* the fcc Rh(111) / 28.4 O atoms per nm² / fcc Rh(111) junction, listed from the bottom up, close-packed rows parallel, the two leads twinned: r2SCAN (remark: an idealized interface) mean Bader net charge q of the O atoms in the interfacial layer -0.93 e, minimum O-Rh distance 1.99 Å
* MnP-type NiSi(010) with 28.1 O/nm² at its interface with another MnP-type NiSi(010), layers listed bottom to top, close-packed directions aligned: r2SCAN (remark: an idealized interface; a lower structure may exist) mean Bader net charge q of the O atoms in the interfacial layer -1.68 e, minimum O-Si distance 1.60 Å, minimum O-Ni distance 2.03 Å